Task: estimate the rev-vdW-DF2//r2SCAN+rVV10 result for the etch step (*Si)3SiF + HCl(g) → (*Si)2SiClF + *SiH (HCl breaking the Si-Si back bond) on Si(111), with one F on each top Si atom (1.15 nm² cell) (remark: not checked against measurements).
Answer: adsorption energy before reaction (negative if bound) -0.10 eV and reaction energy (from the separated reactants to the product) -0.09 eV

Q: What does RPBE//r2SCAN+rVV10 give for the reaction N2(g) → N2* (addition to dangling bonds; one N atom bonds to each site) at an atom of a step's edge and the lower terrace's nearest (bare Si and bare C) on otherwise H-terminated 4H-SiC(000-1) with bilayer steps (2.62 nm² supercell) (remark: not checked against measurements; one of the step's bonds has already formed)?
A: The adsorption energy before reaction (negative if bound) is 0.05 eV.

Q: What does RPBE//r2SCAN+rVV10 give for the etch step (*O)SiF3 + SF4(g) → *OSF3 + SiF4(g) (SF4 breaking the last Si-O back bond; once the site has reacted with 2 HF) on amorphous SiO2 slab terminated with OH at an areal density of 4.1 nm⁻² (Si site, reactant r(Si-F) = 1.56, 1.57, 1.57 Å and r(Si-O) = 1.60 Å, rupture of the 1.60 Å bond, A_cell = 1.45 nm²) (remark: not checked against measurements; one patch of a glass that a learned potential made; one site of one small amorphous model; the surface is metastable, as it has a lower form)?
A: The adsorption energy before reaction (negative if bound) is 0.08 eV, the reaction energy (from the separated reactants to the separated products) is 0.41 eV, the reaction energy (from the separated reactants to the separated products, at the best site found) is -0.33 eV and the reaction energy (from the separated reactants to the adsorbed products, before desorption) is 0.61 eV.

Q: What does rev-vdW-DF2//r2SCAN+rVV10 give for the etch step (*N)2(*NH)Si(OH) + HF(g) → (*N)(*NH)SiF(OH) + *NH (HF breaking the Si-N back bond (to *N)) on NH2/NH-terminated β-Si3N4(0001) (6.0 NH2/nm², 6.0 NH/nm²) (cell area 1.50 nm²) (remark: not checked against measurements)?
A: The adsorption energy before reaction (negative if bound) is -0.68 eV, the reaction energy (from the separated reactants to the product) is 0.18 eV and the reaction energy (from the separated reactants to the product, at the best site found) is 0.01 eV.

Task: estimate the r2SCAN+rVV10 result for the reaction O-ZnEt* + H2O → O-Zn(OH)* + C2H6 (co-reactant's ligand exchange; following O-H* + ZnEt2 → O-ZnEt* + C2H6; the grafted Zn is bonded to one O and one OH of the surface) on hydroxylated wurtzite ZnO(0001) with 5.6 bridging OH/nm² (1.08 nm² supercell) (remark: not checked against measurements; the polar slab has an unscreened field).
Answer: adsorption energy before reaction (negative if bound) -1.24 eV, reaction energy (from the separated reactants to the separated products) -1.00 eV, reaction energy (from the separated reactants to the adsorbed products, before desorption) -1.38 eV and desorption energy of the gaseous product 0.38 eV

Task: estimate the rev-vdW-DF2//r2SCAN+rVV10 result for the reaction PH3(g) → PH2* + H* (dissociative adsorption) at the two atoms of one dimer (bare Ge and bare Ge) on clean 2-layer Ge/Si(001)-2×1 (2.36 nm² supercell) (remark: not checked against measurements).
Answer: adsorption energy before reaction (negative if bound) -0.85 eV and reaction energy (from the separated reactants to the product) -1.19 eV

Q: What does RPBE//r2SCAN+rVV10 give for the reaction Si2H6(g) → SiH3* + SiH3* (dissociative adsorption; SiH3 goes to the Ge adatom and SiH3 to the Ge rest atom) at an adatom and the nearest rest atom (bare Ge and bare Ge) on bare Ge(111)-(2×2) surface with adatoms (1.66 nm² supercell) (remark: not checked against measurements)?
A: The adsorption energy before reaction (negative if bound) is 0.21 eV and the reaction energy (from the separated reactants to the product) is -0.53 eV.